DFT results

| formula | space group | method | energy of formation [eV/atom] |
|---|---|---|---|
| orthorhombic copper germanate | Pmma | DFT-r2SCAN | -1.36 |